With HSE06 (partly with r²SCAN force constants) + T-matrix and Boltzmann transport, we obtain for substitutional Cr on the Ga site in ZnInGaO4 in R3m (ordered cell, q = +1, 2 unpaired spins, no phonon-electron scattering, isotropic average) (remark: the same calculation in r2SCAN missed its lab check on dopants that give free carriers; the defect's scattering is probably a little low; leaves out scattering by the defect's spin or reorientation; the real, disordered material conducts heat much less well) a critical defect density nc for a 10% loss of lattice thermal conductivity (LTC) at 300 K of 2.9e+20 cm⁻³.
With r²SCAN + T-matrix and Boltzmann transport, we obtain for substitutional W on the C site in zinc-blende SiC (relaxed off-site W, interstitial–vacancy-like configuration, defect charge +4, excluding scattering by free electrons and holes) (remark: this method missed its lab check on dopants that give free carriers; the defect's scattering is probably a little low; may not be converged in the phonon mesh) a critical defect density nc for a 10% loss of lattice thermal conductivity (LTC) at 300 K of 9.1e+17 cm⁻³ and a critical defect density nc for a 50% loss of lattice thermal conductivity (LTC) at 300 K of 1.5e+19 cm⁻³.
With HSE06 (partly with r²SCAN force constants) + T-matrix and Boltzmann transport, we obtain for a Mg interstitial in GaP (q = +2, without phonon-carrier scattering) (remark: the same calculation in r2SCAN missed its lab check on dopants that give free carriers; the defect's scattering is probably a little low) a critical defect density nc for a 10% loss of lattice thermal conductivity (LTC) at 300 K of 9.2e+18 cm⁻³ and a critical defect density nc for a 50% loss of lattice thermal conductivity (LTC) at 300 K of 1.4e+20 cm⁻³.
With HSE06 (partly with r²SCAN force constants) + T-matrix and Boltzmann transport, we obtain for Cd on Al's site in α-Al2O3 in R-3c (charge -1, no free-carrier scattering, averaged over directions) (remark: the same calculation in r2SCAN missed its lab check on dopants that give free carriers; the defect's scattering is probably a little low; may not be converged in the phonon mesh) a critical defect density nc for a 10% loss of lattice thermal conductivity (LTC) at 300 K of 1.9e+19 cm⁻³ and a critical defect density nc for a 50% loss of lattice thermal conductivity (LTC) at 300 K of 3.7e+20 cm⁻³.
With r²SCAN + T-matrix and Boltzmann transport, we obtain for a substitutional Mo dopant in C in Fd-3m (-1 charge state with 1 unpaired e⁻, excluding scattering by free carriers) (remark: this method missed its lab check on dopants that give free carriers; leaves out scattering by the defect's spin or reorientation; rough, as its electronic state depends on the k-points; the force constants are rough) a critical defect density nc for a 10% loss of lattice thermal conductivity (LTC) at 300 K of 1.1e+18 cm⁻³ and a critical defect density nc for a 50% loss of lattice thermal conductivity (LTC) at 300 K of 1.7e+19 cm⁻³.
With PBEsol (partly with r²SCAN force constants) + T-matrix and Boltzmann transport, we obtain for Ga on Ge's site in zinc-blende GeSi in F-43m (ordered model, charge -1, no free-carrier scattering) (remark: the same calculation in r2SCAN missed its lab check on dopants that give free carriers; the real, disordered material conducts heat much less well) a critical defect density nc for a 10% loss of lattice thermal conductivity (LTC) at 300 K of 1.1e+20 cm⁻³.
With HSE06 (partly with r²SCAN force constants) + T-matrix and Boltzmann transport, we obtain for substitutional Cr on the Al site in AlN (defects with charge +1 and 2 unpaired electrons, no phonon scattering by free carriers, mean over crystal directions) (remark: the same calculation in r2SCAN missed its lab check on dopants that give free carriers; the defect's scattering is probably a little low; leaves out scattering by the defect's spin or reorientation) a critical defect density nc for a 10% loss of lattice thermal conductivity (LTC) at 300 K of 1.3e+19 cm⁻³ and a critical defect density nc for a 50% loss of lattice thermal conductivity (LTC) at 300 K of 2.1e+20 cm⁻³.
With HSE06 (partly with r²SCAN force constants) + T-matrix and Boltzmann transport, we obtain for a vacant As lattice site in cubic BAs (q = +1, without phonon-carrier scattering) (remark: the same calculation in r2SCAN missed its lab check on dopants that give free carriers; from a small supercell, whose images affect the defect strongly; a lower structure may have been missed; this charge state may not be the stable one) a critical defect density nc for a 10% loss of lattice thermal conductivity (LTC) at 300 K of 2.4e+17 cm⁻³ and a critical defect density nc for a 50% loss of lattice thermal conductivity (LTC) at 300 K of 2.4e+18 cm⁻³.
Calculations on substitutional C on the N site in beta-Si3N4 (neutral defect with 1 unpaired electron, 2c nitrogen position on the 3-fold axis, direction-averaged) with HSE06 (partly with r²SCAN force constants) + T-matrix and Boltzmann transport (remark: the same calculation in r2SCAN missed its lab check; leaves out scattering by the defect's spin or reorientation; this method makes the pure crystal's conductivity far too high; a defect's relative effect may be much too large) yield a critical defect density nc for a 10% loss of lattice thermal conductivity (LTC) at 300 K of 7.2e+19 cm⁻³.
Calculations on substitutional Sc on the Ga site in GaAs (electrically neutral) with HSE06 (partly with r²SCAN force constants) + T-matrix and Boltzmann transport (remark: the same calculation in r2SCAN missed its lab check; from a small supercell, whose images affect the defect strongly) yield a critical defect density nc for a 10% loss of lattice thermal conductivity (LTC) at 300 K of 1e+19 cm⁻³ and a critical defect density nc for a 50% loss of lattice thermal conductivity (LTC) at 300 K of 1.8e+20 cm⁻³.
Calculations on an As interstitial in MgO (q = +3, without phonon-carrier scattering) with HSE06 (partly with r²SCAN force constants) + T-matrix and Boltzmann transport (remark: the same calculation in r2SCAN missed its lab check on dopants that give free carriers; the defect's scattering is probably a little low) yield a critical defect density nc for a 10% loss of lattice thermal conductivity (LTC) at 300 K of 9.5e+18 cm⁻³ and a critical defect density nc for a 50% loss of lattice thermal conductivity (LTC) at 300 K of 1.2e+20 cm⁻³.
Calculations on As on Zn's site in wurtzite ZnO in P63mc (charge +3, no free-carrier scattering, averaged over directions) with HSE06 (partly with r²SCAN force constants) + T-matrix and Boltzmann transport (remark: the same calculation in r2SCAN missed its lab check on dopants that give free carriers; the defect's scattering is probably a little low) yield a critical defect density nc for a 10% loss of lattice thermal conductivity (LTC) at 300 K of 6.1e+18 cm⁻³ and a critical defect density nc for a 50% loss of lattice thermal conductivity (LTC) at 300 K of 1.1e+20 cm⁻³.
With r²SCAN + T-matrix and Boltzmann transport, we obtain for substitutional I on the P site in InP (q = +2, without phonon-carrier scattering) (remark: this method missed its lab check on dopants that give free carriers; the defect's scattering is probably a little low) a critical defect density nc for a 10% loss of lattice thermal conductivity (LTC) at 300 K of 8.2e+17 cm⁻³ and a critical defect density nc for a 50% loss of lattice thermal conductivity (LTC) at 300 K of 1.8e+19 cm⁻³.
Calculations on F on O's site in rutile SnO2 in P42/mnm (charge +1, no free-carrier scattering, averaged over directions) with HSE06 (partly with r²SCAN force constants) + T-matrix and Boltzmann transport (remark: the same calculation in r2SCAN missed its lab check on dopants that give free carriers; the defect's scattering is probably a little low) yield a critical defect density nc for a 10% loss of lattice thermal conductivity (LTC) at 300 K of 1.1e+20 cm⁻³.
Calculations on substitutional F on the N site in GaN (direction-averaged, defect charge +2, carrier-phonon scattering not included) with r²SCAN + T-matrix and Boltzmann transport (remark: this method missed its lab check on dopants that give free carriers; the defect's scattering is probably a little low) yield a critical defect density nc for a 10% loss of lattice thermal conductivity (LTC) at 300 K of 5.3e+18 cm⁻³ and a critical defect density nc for a 50% loss of lattice thermal conductivity (LTC) at 300 K of 9.3e+19 cm⁻³.
With HSE06 (partly with r²SCAN force constants) + T-matrix and Boltzmann transport, we obtain for substitutional Co on the Al site in AlAs (q = -1, 3 unpaired spins, without phonon-carrier scattering) (remark: the same calculation in r2SCAN missed its lab check on dopants that give free carriers; the defect's scattering is probably a little low; leaves out scattering by the defect's spin or reorientation) a critical defect density nc for a 10% loss of lattice thermal conductivity (LTC) at 300 K of 1.1e+19 cm⁻³ and a critical defect density nc for a 50% loss of lattice thermal conductivity (LTC) at 300 K of 1.5e+20 cm⁻³.